Calculated properties

DD-RSH-CAM gives $\mathrm{Mo_{Ga}}$ in ordered Ga$_{0.125}$Al$_{0.875}$N (Cm) (alloy with an ordered atomic arrangement) a nearest-neighbor Mo-N distance (charge state +3) of 1.84 Å, a displacement of Mo from the lattice site in charge state +3 of 0.03 Å, a nearest-neighbor Mo-N distance (charge state +2) of 1.88 Å, a displacement of Mo from the lattice site in charge state +2 of 0.09 Å, a nearest-neighbor Mo-N distance (charge state +1) of 1.96 Å and a displacement of Mo from the lattice site in charge state +1 of 0.13 Å.